| formula | space group | theory | Re(ε) at 633 nm | imaginary dielectric function ε2(633 nm) |
|---|---|---|---|---|
| Nb₂Zn₃Al₃ | Pmmm | DFT (r2SCAN) | 8.1 | 17 |
| Zn2GaAl5 | Cmcm | DFT (r2SCAN) | -24 | 32 |
| La₃Ni₄Zn₇ | C2/m | DFT (r2SCAN) | -7.2 | 22 |
| Pd5AuP | P4/mmm | DFT (r2SCAN) | -4.7 | 18 |
| V₄InGeC₂ | P6̄m2 | DFT (r2SCAN) | 7.1 | 24 |
| Y3HfP4 | Cmmm | DFT (r2SCAN) | 9.2 | 7.4 |
| LaTa₂Ru₃ | P4/mmm | DFT (r2SCAN) | 8.2 | 30 |
| La3Zn4In7 | C2/m | DFT (r2SCAN) | -7.1 | 26 |